When Mn2ZnMgO6 [R3] (absolute temperature 300 K) is calculated with r²SCAN+U, the lattice thermal conductivity is 12 W/(m K), the isotopically pure lattice thermal conductivity is 12 W/(m K), the lattice thermal conductivity in 100 nm grains is 6.0 W/(m K), the lattice thermal diffusivity is 3.8 mm²/s, the isochoric heat capacity is 3.08 MJ/(m³ K) and the heat capacity weighted anharmonic linewidth percent of frequency is 1.2. When Ho2O2(CN2) [P-3m1] is calculated with DFT-r2SCAN, the electron Frohlich coupling is 2.16, the electron polaron binding is 141 meV, the electron polaron mass is 1.1 m_e, the hole Frohlich coupling is 5.40, the hole polaron binding is 370 meV and the mean longitudinal polar phonon is 63 meV. We ran DFT-r2SCAN on Y4O4S3 [Amm2] (absolute temperature 600 K) and found that its cubic forces at classical thermal displacements percent of harmonic is 22, its four phonon percent of heat carrying phonons scattering is 9 and its tunnelling percent of conductivity is 11. We ran r²SCAN+rVV10 and r²SCAN on P2TeS6 [R3] and found that its elastic constant (C11) is 59.8 GPa, its elastic constant (C12) is 27.5 GPa, its elastic constant (C13) is 4.5 GPa, its elastic constant (C33) is 27.0 GPa, its elastic constant (C44) is 6.7 GPa and its elastic constant (C14) is -0.9 GPa. We ran DFT-HSE06 on AgErGe [P-62m] and found that its undoped Seebeck coefficient with scattering by density of states (300 K) is -17 μV/K, its undoped Seebeck coefficient with scattering by density of states (600 K) is -16 μV/K and its undoped Seebeck coefficient with scattering by density of states (900 K) is -9 μV/K. When U2RhC2 [I4/mmm] is calculated with DFT-r2SCAN, the states at Fermi level with spin-orbit coupling is 1.13 per eV per atom. We ran DFT-r2SCAN on aluminium hydroxide [P212121] and found that its formation energy is -1.88 eV per atom. When Al(OH)3 (amorphous) is measured, the formation enthalpy is -304.2 kcal/mol (298 K). We ran r²SCAN+rVV10 on Cd3Gd2Ba4S10 [Cmc21] and found that its vibrational free energy (50 K) is 28 meV/atom, its vibrational free energy (100 K) is 23 meV/atom, its vibrational free energy (200 K) is 2 meV/atom, its vibrational free energy (298 K) is -31 meV/atom, its vibrational free energy (600 K) is -175 meV/atom and its vibrational free energy (1000 K) is -425 meV/atom.